Simulation summary

crystal  space group  system  functional  ⁸⁷Sr quadrupole coupling e²Qq/h [MHz]  asymmetry parameter η  spin density integrated over the atom's Voronoi cell [electrons]  d-projected spin magnetization within the atom's PAW sphere [electrons]
ordered Hf₀.₅Zr₀.₅O₂  Pc, monoclinic  complex of strontium replacing hafnium and tungsten replacing hafnium, polar orthorhombic phase, Hf and Zr in alternate (001) planes, charge -2, spin 1, about C1 symmetry, nucleus: Sr with 8 O at 2.26 to 3.02 Å, part of the defect, 3.71 Å from the atom with the most spin  HSE06  45.1  0.89  0.002  0.002